DFT results

PdCuBe (P4/mmm) was studied in r2SCAN, where its net magnetic moment μ equals 0.00 μB/atom.